{"formula": "tI16-B₂CO", "xc": "GGA-PBEsol", "enthalpy of formation [eV per atom]": -0.9}
{"formula": "Y₄Cu₂LiAgC₂", "sg": "No. 139", "xc": "PET-OMAD-S (machine-learned potential)", "enthalpy of formation [eV per atom]": -0.1}
{"formula": "ordered YSb₀.₂As₀.₈", "sg": "No. 71", "xc": "DFT-LDA", "remark": "doubtful: it includes the strain energy of another functional's geometry", "enthalpy of formation [eV per atom]": -1.5}
{"formula": "NaAg₃Sr₂S₄", "sg": "No. 8", "xc": "r2SCAN+rVV10", "remark": "doubtful: it includes the strain energy of another functional's geometry", "enthalpy of formation [eV per atom]": -1.3}
{"formula": "V₄Co₄Si₃Ge", "sg": "No. 215", "xc": "r²SCAN", "enthalpy of formation [eV per atom]": -0.5}
{"formula": "ScSb₃Se₄Te₂", "sg": "No. 8", "xc": "rVV10", "enthalpy of formation [eV per atom]": -0.5}
{"formula": "RbErTe₂", "sg": "No. 166", "xc": "r²SCAN", "enthalpy of formation [eV per atom]": -1.6}
{"formula": "MoZrTa2Si2", "sg": "Fmm2", "xc": "r2SCAN+SOC", "enthalpy of formation [eV per atom]": -0.6}
{"formula": "Sc3GaO", "sg": "Pm-3m", "xc": "r2SCAN+rVV10", "enthalpy of formation [eV per atom]": -1.7}
{"formula": "CaMg₂Ni₂", "sg": "No. 139", "xc": "vdW-DF2", "enthalpy of formation [eV per atom]": -0.3}
{"formula": "BaYB₂O₆", "sg": "No. 148", "xc": "r²SCAN", "enthalpy of formation [eV per atom]": -2.9}
{"formula": "PdCuGa2", "sg": "Fm-3m", "xc": "rSCAN", "enthalpy of formation [eV per atom]": -0.3}
{"formula": "ordered Mg₀.₅Cd₀.₅O", "sg": "No. 122", "xc": "MACE-MPA-0 (machine-learned potential)", "enthalpy of formation [eV per atom]": -1.9}
{"formula": "ZnMoO₄", "sg": "No. 15", "xc": "GGA-PBEsol", "enthalpy of formation [eV per atom]": -1.8, "measured": "ZnMoO4 (P-1): formation enthalpy = -1139.7 kJ/mol"}
{"formula": "TaTiMo₄", "sg": "No. 164", "xc": "GAM", "enthalpy of formation [eV per atom]": -0.1}
{"formula": "K₄H₄TeS₃", "sg": "No. 1", "xc": "optB86b-vdW", "remark": "doubtful: it includes the strain energy of another functional's geometry", "enthalpy of formation [eV per atom]": -0.7}